Calculated properties

vapor-phase elimination of atomic F from ScFCl2 to give ScCl2; r²SCAN-D4//ωB97X-D3(BJ) (remark: not checked against measurements); bond dissociation energy at 0 K: 6.84 eV
gas-phase dissociation Rh(acac)(C2H4) → Rh(acac) + C2H4, acac: acetylacetonato; r²SCAN-D4//ωB97X-D3(BJ) (remark: not checked against measurements; a ground state's spin is unsure); bond dissociation energy at 0 K: 2.14 eV